{"formula": "B3 aluminum antimonide", "case": "Hf_Al, charge state +1", "xc": "r2SCAN meta-GGA", "off-center displacement of Hf [Å]": 0.00}